Computed values

Hf2SnSe6 (space group C2/m), neutral selenium-site vacancy (V_Se) (next to 3 Hf), 27-atom cell, from the pure elements by HSE06+D3(BJ) (remark: doubtful: it includes the strain energy of another functional's geometry) -> E_f 3.26 eV
Ni2CuAl3 (space group P4/mmm), (1 1 0) face, 4.1 Å film by LDA (remark: doubtful) -> mean density of states in a window of roughly ±0.2 eV centred on EF 0.521 states/eV per atom
MgTl2SiSe4 (space group I-42m) by HSE -> a-axis lattice constant 8.146 Å, c lattice constant 6.559 Å, mass density 5.930 g/cm^3, mean nearest-neighbour (NN) spacing 2.577 Å, min. internuclear distance 2.290 Å
thallium hexafluoroantimonate (TlSbF6) (space group C2/m) by LDA -> harmonic average of the effective mass of holes over crystal directions 2.043 m_e